DFT results

* O vacancy near the interface of monoclinic HfO2(001) on amorphous SiO2, 0.2 Å into the monoclinic HfO2 from interface 1, total charge +2, reaction: H in the O vacancy + H on a nearby anion → the vacancy + H2: HSE06 (remark: one path at one site in one model; the bonds that change differ from those named; may include a change elsewhere in the stack; more than one step, with one saddle converged; not checked against measurements) forward barrier 2.52 eV, reverse barrier 4.18 eV
* SiO2 on (110) silicon, Si dangling bond (backed by three Si, a centre of the Pb family) near the interface, 0.9 Å into the Si from interface 1, total charge 0, reaction: Si• + HF → Si-F + H: RPBE (remark: one path at one site in one model; the released atom ends up bonded, not free; not checked against measurements) forward barrier 0.92 eV, reverse barrier 1.14 eV, reaction energy (final less initial state) -0.22 eV